1. monoclinic AlN8Sc7 (space group P2/m, #10), nitrogen-site oxygen (site 3 of 4), 1 in 16: vdW-DF2 computed largest energy gap near the Fermi level 0.376 eV, computed ε(lowest unoccupied) − ε(highest occupied) 0.000 eV